When tetragonal magnesium mercury tin phosphide (MgHgSn2P4) (#82) is calculated with G0W0 with spin-orbit coupling, the calculated Eg is 1.30 eV.

We ran r2SCAN, with independent particles on cubic Zr2NiRu intermetallic (#225) and found that its imaginary refractive index k of the film at 365 nm is 2.91 and its index of refraction of the film at 365 nm is 3.33.

When tetragonal MgRuSn2 intermetallic (#136) is calculated with r2SCAN, the net magnetic moment μ is 0.00 Bohr magnetons per atom.

When monoclinic indium selenide (In2Se5) (#12) is calculated with HSE06+D3, the E_form is -0.39 eV/atom.

We ran full matrix elements in PBEsol, on HSE06's bands on tetragonal copper zinc aluminum selenide (CuZn2AlSe4) (#121) and found that its full-matrix-element hole mobility is 72 cm² V⁻¹ s⁻¹.

We ran a learned potential, at 300 K with vibrations, on a structure that the potential relaxed and DFT didn't on monoclinic LaMg3Ga2 intermetallic (#12) and found that its MLIP atomic volume at 300 K with phonon contributions is 23.13 Å³/atom.

When Ba2ZnO3 (C2/c) is calculated with r2SCAN, the r2SCAN phonon thermal conductivity in the a direction at 300 K from Boltzmann transport theory is 1.81 W/(m·K), the b-axis lattice thermal conductivity at 300 K from the Boltzmann transport equation with r2SCAN is 1.85 W/(m·K), the c-axis κ_lat at 300 K from first-principles Boltzmann transport (r²SCAN) is 2.19 W/(m·K), the κ-weighted median phonon MFP (r2SCAN, BTE, 300 K) is 31.5 nm, the κL (avg., isotopically pure, 300 K, r2SCAN-BTE) is 1.95 W/(m·K) and the fractional four-phonon contribution to the inverse lifetime of heat-carrying phonons at 300 K from Boltzmann transport theory at the r2SCAN level is 8.6 %.

When delafossite silver aluminate (#166) is calculated with r2SCAN, the calculated density is 6.29 g/cm³, the E_hull (compound itself excluded from the hull) is -59 meV per atom and the cohesive energy (E_coh) is 5.22 eV/atom.